hexagonal Ge$_{3}$Si$_{3}$N$_{8}$ (P$\bar{6}$, hexagonal), neutral H in an interstitial position, 28-atom cell, μ$_{i}$ = μ$_{i}$(pure element)
functional: r2SCAN
remark: doubtful: it includes the strain energy of another functional's geometry
E$_{form}$: 2.99 eV

cubic Ag$_{3}$PO$_{4}$, neutral vacancy on the P sublattice, 32-atom cell, μ$_{i}$ = μ$_{i}$(pure element)
functional: revPBE+D3(BJ)
remark: doubtful: it includes the strain energy of another functional's geometry
E$_{form}$: 12.13 eV

trigonal PtSeTe (P3m1, trigonal), neutral vacancy on the Pt sublattice, 27-atom cell, μ$_{i}$ = μ$_{i}$(pure element)
functional: PBE
remark: doubtful: it includes the strain energy of another functional's geometry
E$_{form}$: 1.68 eV

GaAlN2 (Cm), neutral Ga-on-Al antisite (site 1 of 3), 24-atom cell, from the pure elements
functional: PBE
remark: doubtful: it includes the strain energy of another functional's geometry
E$_{form}$: 2.09 eV

monoclinic AlGa$_{5}$N$_{6}$ (Cm, monoclinic), neutral vacancy on the Ga sublattice (site 2 of 5), 36-atom cell, μ$_{i}$ = μ$_{i}$(pure element)
functional: MACE-MPA-0 (machine-learned potential)
E$_{form}$: 6.11 eV

SrGa2H2 (P-3m1), neutral Ga vacancy, 40-atom cell, from the pure elements
functional: r2SCAN
remark: doubtful
E$_{form}$: 2.33 eV

θ-Al2O3 (C2/m), neutral Al vacancy (6-fold site), 30-atom cell, Al-rich
functional: LDA
E$_{form}$: 13.44 eV

rhombohedral NbTaCN (R3m, rhombohedral), neutral vacancy on the C sublattice, 28-atom cell, μ$_{i}$ = μ$_{i}$(pure element)
functional: PBEsol
E$_{form}$: 1.03 eV

Cu3In2AlO6 (P-3m1), neutral Cu-on-Al antisite, 48-atom cell, from the pure elements
functional: MACE-MPA-0 (machine-learned potential)
E$_{form}$: 5.38 eV

orthorhombic InScYN$_{3}$ (Imm2, orthorhombic), neutral antisite Sc on the In sublattice, 30-atom cell, μ$_{i}$ = μ$_{i}$(pure element)
functional: PBE
remark: doubtful: it includes the strain energy of another functional's geometry
E$_{form}$: -4.70 eV

hexagonal NbZrN$_{2}$ (P$\bar{6}$m2, hexagonal), neutral antisite Zr on the Nb sublattice, 36-atom cell, μ$_{i}$ = μ$_{i}$(pure element)
functional: PET-OMAD-S (machine-learned potential)
E$_{form}$: -1.18 eV

monoclinic Al$_{7}$CuMo$_{2}$Ta (Cm, monoclinic), neutral vacancy on the Mo sublattice (next to 9 Al and 3 Cu), 33-atom cell, μ$_{i}$ = μ$_{i}$(pure element)
functional: PBEsol
E$_{form}$: 0.88 eV

In3AlO6 (R3), neutral H interstitial, 40-atom cell, from the pure elements
functional: SevenNet-l3i5 (machine-learned potential)
E$_{form}$: 0.61 eV

trigonal NbTaN (P31m, trigonal), neutral antisite Nb on the Ta sublattice, 27-atom cell, μ$_{i}$ = μ$_{i}$(pure element)
functional: PBE
E$_{form}$: -0.06 eV

beta-Ge3N4 (P63/m), neutral Li interstitial, 28-atom cell, N-rich
functional: PBEsol
E$_{form}$: 0.63 eV

monoclinic Sn$_{4}$GeSeTe$_{4}$ (Cm, monoclinic), neutral vacancy on the Sn sublattice (site 3 of 4), 30-atom cell, μ$_{i}$ = μ$_{i}$(pure element)
functional: LAK
remark: doubtful: it includes the strain energy of another functional's geometry
E$_{form}$: -0.46 eV